First-principles data

Au<sub>3</sub>CuTi<sub>4</sub> (Pmma), (010) face; r2SCAN; surface energy σ 1.69 J/m²
Ru<sub>2</sub>Si (Pnma), (013) face; r2SCAN; surface energy σ 2.30 J/m²
Y<sub>2</sub>CSe (P6<sub>3</sub>/mmc), (10-11) face; r2SCAN; surface energy σ 1.28 J/m²
Sn<sub>2</sub>PbI<sub>6</sub> (P-31m), (2-1-12) face; r2SCAN; surface energy σ 0.09 J/m²
Sc<sub>3</sub>Sb<sub>2</sub>Se (Immm), (103) face; r2SCAN; surface energy σ 0.52 J/m²
Ti13Pt19N6 (Pm-3m), (110) surface; PBEsol; surface energy σ 2.29 J/m²
Bi<sub>4</sub>Na<sub>5</sub>S<sub>9</sub> (I4/mmm), (110) face; r2SCAN+rVV10; surface energy σ 0.42 J/m²
AlKSi (P4/nmm), (001) face; r2SCAN; surface energy σ 0.10 J/m²
Sn<sub>3</sub>In<sub>8</sub>Zn<sub>4</sub>MoSb<sub>15</sub>Te (Pm), (010) face; r2SCAN+rVV10; surface energy σ 0.60 J/m²
MnAlSi (C2/c), (130) surface, no spin; r2SCAN; surface energy σ 2.02 J/m²
ZrVZn4 (P4/mmm), (103) surface; r2SCAN; surface energy σ 1.48 J/m²
YHf2 (P6/mmm), (21-31) surface; r2SCAN; surface energy σ 1.70 J/m²
Bi<sub>11</sub>TlO<sub>6</sub>F<sub>24</sub> (P1), (011) face; r2SCAN+rVV10; surface energy σ 0.50 J/m²
LiGdSi2N4 (Pc), (101) surface; r2SCAN; surface energy σ 1.90 J/m²
MgUHf22O24N16 (Pm), (10-1) surface; r2SCAN; surface energy σ 1.34 J/m²
AlRu<sub>4</sub>TiScSi (P4/mmm), (001) face; r2SCAN; surface energy σ 2.15 J/m²
Mo<sub>8</sub>Sc<sub>3</sub>N<sub>16</sub> (P2/m), (001) face; r2SCAN; surface energy σ 1.85 J/m²
cubic TaThN<sub>3</sub>, (210) face; r2SCAN (remark: perhaps lowered by a distortion); surface energy σ 0.75 J/m²
Ti2BN (Pmma), (100) surface; r2SCAN; surface energy σ 2.99 J/m²
ZnScAsS (R3m), (10-11) face; r2SCAN+rVV10; surface energy σ 0.97 J/m²
Hf<sub>2</sub>TlS<sub>4</sub> (Pnma), (101) face; r2SCAN; surface energy σ 0.43 J/m²
Ag2GaAl2C (P-3), (0001) surface; r2SCAN; surface energy σ 0.13 J/m²
CsKSn2O3 (R-3m), (01-15) surface; r2SCAN; surface energy σ 0.34 J/m²
UBaO<sub>4</sub> (Pbcm), (100) face; r2SCAN+rVV10; surface energy σ 1.01 J/m²
CuZn23O24 (Cmmm), (011) surface; r2SCAN; surface energy σ 0.94 J/m²
Mo<sub>2</sub>TaO<sub>8</sub> (Cm), (010) face; r2SCAN+U+rVV10; surface energy σ 0.98 J/m²
Ti<sub>2</sub>HfN<sub>3</sub> (C2/m), (100) face; r2SCAN; surface energy σ 1.30 J/m²
Hf7AsO16 (P1), (211) surface; r2SCAN; surface energy σ 1.32 J/m²
S (P3<sub>2</sub>21), (21-30) face; r2SCAN+rVV10; surface energy σ 0.15 J/m²
W3Al2Si4 (C2), (13-1) surface; r2SCAN; surface energy σ 2.20 J/m²
SnPbPd (Cmce), (100) face; r2SCAN; surface energy σ 0.55 J/m²
CaBAsO5 (C2/c), (011) surface; r2SCAN; surface energy σ 0.66 J/m²